{"formula": "GeSiC2", "sg": "P-4m2, #115", "case": "Ga_Ge, 1/8 substitution", "xc": "GGA-PBE", "calculated largest energy gap near the Fermi level [eV]": 1.444, "calculated energy gap between occupied and unoccupied states [eV]": 0.000}